{"compound": "ordered PbS0.8Se0.2", "space_group": "I4/mmm", "method": "PET-OMAD-S (machine-learned potential)", "remark": "without LO-TO splitting", "highest phonon wavenumber at q = 0 (without LO–TO splitting) [1/cm]": 201}
{"compound": "MoTiWS6", "space_group": "P3m1", "method": "r²SCAN+D3(BJ)", "remark": "without LO-TO splitting", "highest phonon wavenumber at q = 0 (without LO–TO splitting) [1/cm]": 462}
{"compound": "Cs2SeF4Cl2", "space_group": "I4/m", "method": "PBEsol", "remark": "without LO-TO splitting", "highest phonon wavenumber at q = 0 (without LO–TO splitting) [1/cm]": 487}
{"compound": "Pb4SnS3Se2", "space_group": "Imm2", "system": "-3% biaxial strain in the (100) plane, other dimensions held", "method": "r2SCAN", "remark": "without LO-TO splitting", "highest phonon wavenumber at q = 0 (without LO–TO splitting) [1/cm]": 232}